DFT results

| Compound | Functional | ΔrS(298 K, 1 bar) [J/(mol K)] | Zero-point energy correction to the reaction enthalpy [kJ mol⁻¹] |
|---|---|---|---|
| gas-phase MoO2Cl2 + CH3C(O)OH ⟶ MoO2(CH3C(O)O)Cl + HCl | ωB97X-D3(BJ) | -27.1 | -12.0 |